DFT results

LDA gives ordered Mg0.5Zn0.5S0.75Se0.25 (P3m1) a calculated band gap of 1.88 eV.